Calculated properties

| crystal | symmetry | system | theory | remark | result | experiment |
|---|---|---|---|---|---|---|
| LaZnAl intermetallic | Pnma, #62 | neutral Al_Zn center, 24-atom supercell | vdW-DF3-opt1 | - | N(E) within ~0.4 eV of E_F 0.615 states/eV per atom | - |
| WPd6Zn | P4/mmm | neutral Zn vacancy, 32-atom cell, from the pure elements | r²SCAN | - | E_f 2.1 eV | - |
| copper cadmium tin telluride (Cu2CdSnTe4) | Fmm2, #42 | - | GGA-PBEsol | - | a 8.752 Å; lattice constant b 8.759 Å; c lattice constant 12.25 Å; ρ_calc 6.143 g/cc; ⟨d_NN⟩ 2.615 Å; average bond length from Cd to its 4 closest atoms 2.803 Å | Cu2CdSnTe4 (monoclinic): density = 6.14 g/cm³ |
| Sc4AgIn2Ga intermetallic | R-3m, #166 | (10-10) face, t_film = 7.0 Å | optPBE-vdW | - | workfunction 3.8 eV | - |
| CrN | I4/mmm | Ti substituting for Cr, 1 in 16 | r²SCAN | doubtful | substitution energy E_sub -2.0 eV | - |
| Pd2NiZn intermetallic | P4/mmm, #123 | Cd_Zn center, 1 of 8 replaced | vdW-DF-C09 | - | N(E) within ~0.4 eV of E_F 1.099 states/eV per atom; spin polarisation in the vicinity of the Fermi level -28.78 %; M_tot per cell 2.931 μ_B; largest on-site spin moment 0.336 μ_B | - |
| Pd2Cu7AlSn2 intermetallic | Imm2, #44 | - | PET-OMat-S (machine-learned potential) | - | atomic volume 14 Å3/atom | - |
| Ta2Ni2GeSi | Pmc21 | (010) surface, 14.1 Å film | GGA-PBEsol | - | N(E) within ~0.2 eV of E_F 0.761 states/eV per atom | - |
| niobium rhodium sulfide (Nb2RhS6) | - | neutral V_S center (site 1 of 3) in a sheet, 45-atom supercell | r²SCAN | - | workfunction 5.9 eV | - |
| Fe5Co intermetallic | P-3m1, #164 | Zn_Fe center (site 2 of 5), dopant: Zn, 2.5% | r²SCAN | - | spin polarisation in the vicinity of the Fermi level -73.85 %; M_tot per cell 122.8 μ_B; largest on-site spin moment 2.900 μ_B | - |
| Ca3Ni2Sn4 intermetallic | C2/m, #12 | Al_Sn center (9-fold site), 1 of 16 replaced | GGA-PBEsol | - | substitution energy E_sub 0.4 eV | - |
| titanium niobium silicide (TiNbSi) | P-62m, #189 | - | HISS+SOC | - | calculated band gap 0.0 eV | - |
| MgLa2Ga2 | - | (100) film, about 8 Å thick (on the ordered crystal's own axes), with Al for the outermost Ga | DFT-LDA | - | calculated band gap 0.0 eV | - |
| Ca3GeN | Pm-3m | neutral N vacancy, 35-atom cell, from the pure elements | vdW-DF3-opt2 | doubtful: it includes the strain energy of another functional's geometry | E_f 1.6 eV | - |
| Pt7Cu intermetallic | Fm-3m, #225 | Ga_Cu center, 1 of 4 replaced | r²SCAN | doubtful | substitution energy E_sub -1.3 eV | - |
| NbRu2Al intermetallic | Fm-3m, #225 | W_Nb center, 1 of 8 replaced | r²SCAN | - | a 6.143 Å; average distance from the dopant site to its 8 nearest neighbors 2.633 Å; volume change per atom -0.546 % | - |
| copper zirconium phosphide (CuZrP2) | P4/nmm, #129 | Au_Cu center, 1 of 8 replaced | r²SCAN | - | substitution energy E_sub 1.0 eV | - |
| MnPt4Ni4 | I4/mmm | - | GGA-PBEsol | - | N(E) within ~0.4 eV of E_F 1.313 states/eV per atom; spin polarisation in the vicinity of the Fermi level -19.20 %; largest on-site spin moment 3.221 μ_B | - |
| ordered Ca3Ga0.5Al0.5(100) | I4/mmm, #139 | t_film = 7.9 Å | HSE | - | workfunction 3.0 eV | - |
| Ti4CuAl5 intermetallic | P3m1, #156 | Zn_Al center (site 4 of 5), 1 of 20 replaced | GGA-PBEsol | - | substitution energy E_sub 0.4 eV | - |
| NbAu2 intermetallic | P6/mmm, #191 | Bi_Nb center, 1 of 9 replaced | r²SCAN | doubtful | substitution energy E_sub 2.0 eV | - |
| RuCuAl intermetallic | F-43m, #216 | - | TM | doubtful: it includes the strain energy of another functional's geometry | E_form 0.3 eV per atom | - |
| MgScNi4 intermetallic | F-43m, #216 | - | HISS | - | N(E) within ~0.4 eV of E_F 0.423 states/eV per atom | - |
| Ti5Pt intermetallic | Cmmm, #65 | - | EAM (force field) | - | atomic volume 17 Å3/atom | - |
| ScFe5Ga7 intermetallic | Imm2, #44 | neutral Fe_Ga center (next to 4 Fe, 9 Ga and 1 Sc), 26-atom cell, μ_i = μ_i(pure element) | r²SCAN | - | E_f 0.6 eV | - |
| zinc tin oxide (Zn3Sn2O7) | Cmc21, #36 | Cd_Zn center (site 2 of 2), 1 of 12 replaced | r²SCAN | doubtful: the cell isn't fully relaxed | substitution energy E_sub 0.8 eV | - |
| magnesium zinc tin oxide (MgZnSnO4) | Cm, #8 | neutral V_Sn center (4-fold site), 28-atom supercell | r²SCAN | - | avg. 1NN radial relaxation around the defect (+ outward, − inward) 0.192 Å; maximum host-atom displacement Δr_max 0.227 Å | - |
| rubidium palladium fluoride (Rb2PdF6) | Fm-3m, #225 | (111) face, t_film = 9.9 Å | HSE | - | ⟨d_NN⟩ 2.152 Å; z_max − z_min of the slab's atomic positions 7.248 Å; minimum interatomic distance 1.900 Å | - |
| IrIn6 intermetallic | P4/mmm, #123 | Cu_Ir center, 1 of 4 replaced | r2SCAN+rVV10 | - | N(E) within ~0.4 eV of E_F 0.436 states/eV per atom | - |
| FeGaAl | I4mm | - | HSE | - | calculated max. energy gap near E_F 0.968 eV; calculated energy separation between the highest filled and lowest empty states 0.968 eV | - |
| PtNi8 | I4/mmm | - | EV93 | - | total magnetic moment per atom 0.6 μ_B/atom | - |
| hafnium telluride (Hf5Te4) | I4/m, #87 | Br_Te center, 1 of 12 replaced | HSE | - | N(E) within ~0.4 eV of E_F 0.442 states/eV per atom | - |